Calculated properties

DFT-PBEsol predicts that the (100) surface of Cs2SnCl3Br (I4mm) (13.7 Å film) has a surface formation energy of 0.11 J/m2.
DFT-PBEsol gives NdCoSi3 (No. 107) a lattice parameter a of 4.043 Å, a c-axis length of 9.541 Å, a ρ of 6.121 g/cm^3, a mean nearest-neighbour (NN) spacing of 2.372 Å and a minimum distance between any two atoms of 2.217 Å.